Calculations on tetragonal Ti2NiSi2 in P4/mbm with r2SCAN yield a density of 5.093 g/cm³, a mean distance to the nearest neighbour of 2.398 Å, a lattice constant a of 5.964 Å, a lattice constant c of 3.861 Å and a mean distance from the Ni site to its 4 nearest neighbours of 2.309 Å.
With r2SCAN, we obtain for gamma-Li3PO4 (+3% biaxial strain parallel to (010), zero out-of-plane strain) an energy relative to the unstrained cell of 8.699 meV/atom and a mean in-plane stress, positive in tension of 4.492 GPa.
With LDA, we obtain for triclinic C16H22Br6F2N2Pb in P-1 a shear modulus (Hill average) of 4.57 GPa, a Young's modulus (Hill average) of 12.39 GPa and a Poisson's ratio (Hill average) of 0.354.
Calculations on rhombohedral Mg3Sn2S2Te3 in R3m with LDA yield a formation energy of -0.80 eV per atom.